Calculated properties

Task: estimate the PBEsol result for trigonal Ag2 Cu1 In1 [#156] (at 6 GPa).
Answer: electronic DOS in a window of about ±0.4 eV centered on the Fermi energy 0.290 states/eV per atom

Task: estimate the PBEsol result for hexagonal ordered Hf0.875Zr0.125N [#187].
Answer: electronic DOS in a window of about ±0.4 eV centered on the Fermi energy 0.239 states/eV per atom

Q: What does PW91 give for RuCoNi2Si8 [R3m] (at 6 GPa)?
A: The electronic DOS in a window of about ±0.4 eV centered on the Fermi energy is 0.279 states/eV per atom.

Task: estimate the PBE result for hexagonal Fe3 Se3 Tl1 [#176] (ferromagnetic order).
Answer: electronic DOS in a window of about ±0.4 eV centered on the Fermi energy 0.586 states/eV per atom, spin polarisation of the electronic states near the Fermi level 39.27 % and largest atomic spin magnetic moment 2.033 μB

Q: What does PBEsol give for cubic Ag5 Zn8 [#217] (uniaxial [111] strain of -3%) (remark: doubtful)?
A: The electronic DOS in a window of about ±0.4 eV centered on the Fermi energy is 0.189 states/eV per atom and the E_strained − E_unstrained is 4.384 meV/atom.

Task: estimate the r2SCAN result for m-Ni4B3 ((001) plane strained biaxially by +2%).
Answer: electronic DOS in a window of about ±0.4 eV centered on the Fermi energy 0.423 states/eV per atom, E_strained − E_unstrained 9.252 meV/atom and average in-plane normal stress (+ tensile, − compressive) 8.573 GPa

Q: What does PBEsol give for tetragonal Au1 Li1 Sb1 [#93]?
A: The electronic DOS in a window of about ±0.4 eV centered on the Fermi energy is 0.398 states/eV per atom and the ΔE relative to the F-43m configuration is 95.95 meV/atom.

Task: estimate the PBEsol result for orthorhombic Hf2 O8 Ta1 Zr1 [#25] (remark: doubtful).
Answer: electronic DOS in a window of about ±0.4 eV centered on the Fermi energy 0.290 states/eV per atom

Task: estimate the PBE result for Re2MoO9 [P4/mmm] (-2% uniaxial strain along [110]).
Answer: electronic DOS in a window of about ±0.4 eV centered on the Fermi energy 0.173 states/eV per atom, E_strained − E_unstrained 3.949 meV/atom and applied uniaxial stress (σ > 0 for tension) -4.410 GPa

Task: estimate the optB88-vdW result for monoclinic As5 Ni1 Os3 Sb3 [#6] ((001) plane strained biaxially by -1%) (remark: doubtful).
Answer: electronic DOS in a window of about ±0.4 eV centered on the Fermi energy 0.272 states/eV per atom

Q: What does r2SCAN give for hexagonal Au2 Cu1 Sn3 [#194] ((0001) plane strained biaxially by -2.25%)?
A: The electronic DOS in a window of about ±0.4 eV centered on the Fermi energy is 0.326 states/eV per atom, the E_strained − E_unstrained is 11.78 meV/atom and the average in-plane normal stress (+ tensile, − compressive) is -3.755 GPa.

Q: What does PBE give for HfTa3O8 [Cmmm] (remark: doubtful)?
A: The electronic DOS in a window of about ±0.4 eV centered on the Fermi energy is 0.804 states/eV per atom.